Simulation summary

[DFT (r2SCAN)] CN [Pnnm, No. 58]: C root mean square displacement (1D RMSD) at 298 K = 0.045 Å, N root mean square displacement (1D RMSD) at 298 K = 0.048 Å